DFT results

- a single Ir adatom at a close-packed step of Cu(100): transition-state theory on r2SCAN+rVV10 (remark: this method missed its lab check on barriers; the adatom is metastable, as it's lower once it enters or rearranges the surface) single-path hop rate of a step-attached adatom along the step foot at 25 °C 170 s⁻¹, single-path hop rate of a step-attached adatom along the step foot at 100 °C 19000 s⁻¹, single-path hop rate of a step-attached adatom along the step foot at 250 °C 4.3e+06 s⁻¹, single-path hop rate of a step-attached adatom along the step foot at 400 °C 8.5e+07 s⁻¹
- single Rh adatom at an W-substituted B-type step of Rh(111), with every second edge atom replaced by W: transition-state theory on PBEsol (remark: the same calculation in r2SCAN+rVV10 missed its lab check on barriers; the added element's arrangement is assumed) single-path hop rate of a step-attached adatom along the step foot at 25 °C 1.2e-06 s⁻¹, single-path hop rate of a step-attached adatom along the step foot at 100 °C 0.0056 s⁻¹, single-path hop rate of a step-attached adatom along the step foot at 250 °C 85 s⁻¹, single-path hop rate of a step-attached adatom along the step foot at 400 °C 18000 s⁻¹